Simulation summary

Ta3MoO6 (tantalum molybdenum oxide) (#146), +1% uniaxial strain along [0001], other dimensions held
functional: DFT (PBE)
average DOS within approximately ±0.2 eV of the Fermi level: 0.539 states/eV per atom

LiNiOS (R3m), at 8 GPa
functional: DFT (PBEsol)
average DOS within approximately ±0.2 eV of the Fermi level: 0.522 states/eV per atom
average band velocity magnitude at E_F: 2.941 10⁵ m/s

Ru2GeSi (P4/mmm)
functional: DFT (r2SCAN)
average DOS within approximately ±0.2 eV of the Fermi level: 0.139 states/eV per atom

ordered GeS1.5Se0.5 (#156)
functional: rev-vdW-DF2
average DOS within approximately ±0.2 eV of the Fermi level: 0.176 states/eV per atom

fcc Ag
functional: WC
average DOS within approximately ±0.2 eV of the Fermi level: 0.256 states/eV per atom
average band velocity magnitude at E_F: 14.38 10⁵ m/s

Ge2Pd3PtSi2 (#6), +2.25% shear strain between [010] and [001]
functional: DFT (r2SCAN)
average DOS within approximately ±0.2 eV of the Fermi level: 0.235 states/eV per atom
total energy per atom referenced to zero strain: 1.927 meV atom⁻¹
shear stress τ: 1.719 GPa

Co5Ge2Si3 (P4/mmm)
functional: DFT (PBEsol)
average DOS within approximately ±0.2 eV of the Fermi level: 0.626 states/eV per atom
spin polarization around the Fermi energy: -25.55 %
maximum local spin moment: 0.560 Bohr magnetons

NbWS2Se2, sheet
functional: GFN1-xTB (tight binding)
average DOS within approximately ±0.2 eV of the Fermi level: 0.754 states/eV per atom